compound	system	functional	remark	TS energy vs. gas-phase reactant [eV]
formation of HCO* and OH* from HCOOH* on ruthenium (10-15) precovered with C2H5 at an areal density of 5.9 × 10¹⁴ cm⁻²	1.35 nm² cell	rev-vdW-DF2	this method missed its lab check on clean surfaces' barriers; the layer has a lower arrangement that the search missed; the barrier may be too high, as the path starts above the reactants' lowest state; the layer rearranges into a higher form than its reference, and a lower one may exist; the search may have missed a lower arrangement of the layer; any barrier to entering the layer is left out	0.22